Computed values

Compound  Case  Method  Remark  Result
amorphous oxide of In and Zn in the atomic ratio 1:2  O vacancy holding one H (charge +1)  r2SCAN  not checked against measurements; a learned potential made the glass; with the core hole its sign may differ; some sites include a lasting rearrangement of the glass  site-to-site 1σ variation in the initial-state O 1s CLS for 21 sites, each an average over O within 4 Å of the defect, relative to the same atoms without the defect 0.09 eV
amorphous oxide of In and Zn in the atomic ratio 1:3  interstitial H (charge -1; with two electrons trapped on metals)  r2SCAN  not checked against measurements; a learned potential made the glass; with the core hole its sign may differ; most sites may ionize in a larger cell; most sites include a lasting rearrangement of the glass; most sites are probably less stable than at charge +1  1σ of the initial-state O 1s ΔBE across 29 sites (mean over non-OH O within 4 Å of the defect, vs. the same atoms without the defect) 0.09 eV
amorphous In-Ga-Zn-O (In:Ga:Zn = 3:1:2)  O vacancy holding two H (charge +2)  r2SCAN  not checked against measurements; a learned potential made the glass; with the core hole its sign may differ; some sites include a lasting rearrangement of the glass  1σ of the initial-state O 1s ΔBE across 7 sites (mean over non-OH O within 4 Å of the defect, vs. the same atoms without the defect) 0.08 eV
amorphous In2O3  O vacancy holding one H (charge -1; with two electrons trapped on metals)  r2SCAN  not checked against measurements; a learned potential made the glass; with the core hole its sign may differ; most sites may ionize in a larger cell; some sites aren't minima in HSE06; some sites include a lasting rearrangement of the glass; most sites are probably less stable than at charge +1  site-to-site 1σ variation in the initial-state O 1s CLS for 9 sites, each an average over O within 4 Å of the defect, relative to the same atoms without the defect 0.05 eV